Calculated properties

When the reaction O-Si(SiCl3)Cl2* + H2O + H2O → O-Si(SiCl3)Cl(OH)* + HCl + H2O (co-reactant's ligand exchange; following O-H* + Si2Cl6 → O-Si(SiCl3)Cl2* + HCl; the grafted Si is bonded to one O of the surface; SiCl3 = trichlorosilyl) on alpha-cristobalite SiO2 (101) surface, single silanol coverage 4.9 /nm² (lateral cell area of 1.63 nm²) is calculated with rev-vdW-DF2//r²SCAN+rVV10 (remark: not checked against measurements), the co-adsorption energy of both molecules before reaction (negative if bound) is -1.12 eV, the reaction energy (from the separated reactants to the separated products) is 0.07 eV, the reaction energy (from the separated reactants to the separated products, at the best site found) is -0.26 eV, the reaction energy (from the separated reactants to the adsorbed products, before desorption) is -0.68 eV and the desorption energy of both gaseous products is 0.74 eV. When the etch step (*Si)2(*SiH)SiF + HF(g) + H2O(g) → (*Si)(*SiH)SiF2 + *SiH + H2O(g) (HF breaking the Si-Si back bond, with H2O as the proton's relay; biaxially strained by +2%) on Si(100)-(2×1):H with one H per dimer atom (1.23 nm² slab model) is calculated with HSE06-D3(BJ)//r²SCAN+rVV10 with a ωB97M-V cluster correction (remark: not checked against measurements), the co-adsorption energy of both molecules before reaction (negative if bound) is -0.85 eV, the reaction energy (from the separated reactants to the separated products) is -0.96 eV, the reaction energy (from the separated reactants to the adsorbed products, before desorption) is -1.32 eV and the desorption energy of the gaseous product is 0.37 eV.